First-principles data

crystal; space group; case; theory; remark; ionisation energy [eV]; observed
Cs3BP2 (110); C2/c; 6.6-Å-thick slab; DFT (LDA); -; 2.02; -
PtGeTe (010); Pca2_1; 6.3-Å-thick slab; HISS; -; 5.63; -
La2CoAlO6 (11-20); R-3; 10.7-Å-thick slab; HISS; -; 7.56; -
Zn3S2Se (110); Cmc2_1; 7.6-Å-thick slab; vdW-DF2; -; 6.37; -
stannous sulfide (001); P4/nmm; 11.8-Å-thick slab; HISS; -; 4.85; SnS (Pnma): ionisation energy 4.71 eV (single crystal, 300 K, XPS)
NaH3ZnO3 (110); P4_2bc; 7.6-Å-thick slab; PBEsol+D3(BJ); -; 6.18; -
CdZn2SeTe2 (100); I-4m2; 4.3-Å-thick slab; DFT-r2SCAN; -; 5.46; -
MgZn2N2; P-3m1; (10-11) surface, 12.8 Å film; HSEsol; -; 4.33; -
SrIn2N2 (11-20); P6_3/mmc; 7.0-Å-thick slab; DFT-HSE06; -; 3.58; -
Y2Ge3N4O3 (100); P-42_1m; 3.9-Å-thick slab; r2SCAN+D3(BJ); -; 4.87; -
Bi2Se2Te; R3m; sheet, 3 layers; r2SCAN+D3(BJ); doubtful; 4.69; -
Zn2GaPN4 (100); I-4; 11.1-Å-thick slab; DFT-HSE06; -; 6.89; -
CsMnVCl6 (11-20); P312; 6.3-Å-thick slab; r2SCAN+rVV10; -; 6.29; -
SiSSe; P2_1/c; 2D form, number of layers: 2; HSE06+D3; -; 6.89; -
IrSF; -; Ni substituting for Ir in a sheet, site fraction 1/12; HSE12s; doubtful; 6.10; -
Cd2SnGeAs4; I-42m; (100) surface, 5.9 Å film; DFT-HSE06; -; 5.45; -
KTlAu2Te2 (11-20); P-3m1; 7.0-Å-thick slab; DFT-HSE06; -; 4.85; -
CdHg2STe2; Imm2; (100) surface, 6.7 Å film; SCAN+rVV10; -; 5.20; -
PdTeI2; P2_1/m; 2D form, 1L; r2SCAN+D3(BJ); -; 5.92; -
Ge4SSe3; Cmc2_1; 2D form, number of layers: 2; r2SCAN+rVV10; doubtful; 5.06; -
SrAuBi (11-20); P6_3mc; 4.8-Å-thick slab; HSEsol+SOC; -; 3.84; -
AgInHfS3 (110); Cmcm; 3.5-Å-thick slab; BLYP; -; 4.31; -
Bi2Sb4S4Te5; Cm; 2D form, number of layers: 2; rVV10; doubtful; 5.20; -
MgCdS2 (010); Pmc2_1; 7.0-Å-thick slab; DFT-PBEsol; -; 6.44; -
ScAgSe2 (100); P2_12_12_1; 9.9-Å-thick slab; DFT-r2SCAN; -; 5.49; -
K2CdSnS4 (100); I-4; 10.9-Å-thick slab; vdW-DF2; -; 6.00; -
BaCaSn; Pnma; (001) surface, 19.1 Å film; HSE03; -; 2.47; -
CaAg2GeS4 (100); I222; 6.8-Å-thick slab; rev-vdW-DF2; -; 5.94; -
PtNiS4; P2/m; 2D form, number of layers: 2; N12-SX; doubtful: this k-mesh is coarse for a metal; 6.08; -
corundum-type gallia (11-20); -; 7.5-Å-thick slab; HISS; -; 8.88; -
CdNiF4; -; slab model of the (010) surface, t_film ≈ 10 Å, surface ∥ parent {110}_tet, Cl replacing the outermost F; HSEsol; -; 7.33; -
TlAsTe2 (11-20); R3m; 6.2-Å-thick slab; HSE03; -; 4.97; -